Calculations on an intermediate formed when MoO2Br2 undergoes gas-phase ligand exchange with BH3 to yield MoH(O)2Br and BH2Br (total spin 0, having both the existing and the new bonds) with ωB97X-D3(BJ) yield a Mo-Br distance (bond that the reaction breaks) of 2.59 Å, a Mo-Br Mayer bond order (bond that the reaction breaks) of 0.58, a B-H distance (bond that the reaction breaks) of 1.23 Å, a B-H Mayer bond order (bond that the reaction breaks) of 0.79, a Mo-H distance (bond that the reaction forms) of 2.17 Å and a Mo-H Mayer bond order (bond that the reaction forms) of 0.16.
With ωB97X-D3(BJ), we obtain for gaseous MoBr⁺ (quintet, cation of: molybdenum monobromide) a Mo-Br distance of 2.351 Å.
Calculations on gaseous MoBr4 with PBE0-D3(BJ) yield a Mo-Br distance (centre to ligand) of 2.370 Å, an intrinsic atomic orbital charge on the central Mo of 0.96 e and a Bader charge on the central Mo of 1.61 e.
Calculations on the gas-phase reaction MoO2Br2 + SiF(OH)(OSiH3)2 → MoO2(OSiF(OSiH3)2)Br + HBr (second reactant: a molecular model of a silanol beside a fluoride; surface modeled: silica) with ωB97X-D3(BJ) yield a Mo-Br distance (reacting bond in the first reactant) of 2.38 Å, a Mo-Br Mayer bond order (reacting bond in the first reactant) of 1.03, a Hirshfeld charge on the Mo in the first reactant of 0.83 e, a H-O distance (reacting bond in the second reactant) of 0.96 Å and a H-O Mayer bond order (reacting bond in the second reactant) of 0.93.